Simulation summary

dissociation of adsorbed SiH into adsorbed H and Si on Pt(111); RPBE//rev-vdW-DF2 (remark: not checked against measurements); energy change of the surface reaction, each species adsorbed on its own 0.08 eV
F-terminated Si(100)-(2×1) (one F per dimer atom), etch step (*Si)2(*SiF)SnF + F2(g) → (*Si)(*SiF)SnF2 + *SiF (F2 breaking the Sn-Si back bond; Sn in place of the reacting Si atom), 1.18 nm² cell; r2SCAN+rVV10 (remark: not checked against measurements); reaction energy ΔEr (product relative to isolated reactants) -6.51 eV
amorphous Zn2SiO4, reaction Si-O + H2 → Si-H + H-O of one molecule with one Si-O bond, at one 1.6 Å bond picked for a low transition state, with the attacked Si bonded to 4 O, and the leaving O to 1 Si and 1 Zn at an angle of 109° to the bond; PBE0-D3(BJ) on r2SCAN+rVV10 geometries (remark: the same calculation in r2SCAN+rVV10 missed its lab check on reaction energies; a learned potential made the glass; other bonds change too; the search is unsure in glasses with a metal; reducing the cations instead may be far more favourable); ΔrE relative to the infinitely separated molecule and glass, negative if exoergic 0.39 eV
reaction Al(dmap)Cl* → Al(dmap)* + Cl* on Al-terminated NiAl(100), dmap: 1-dimethylamino-2-propoxide; r2SCAN+rVV10//rev-vdW-DF2 (remark: this method puts whole depositions too far uphill); energy change of the surface reaction, each species adsorbed on its own -0.20 eV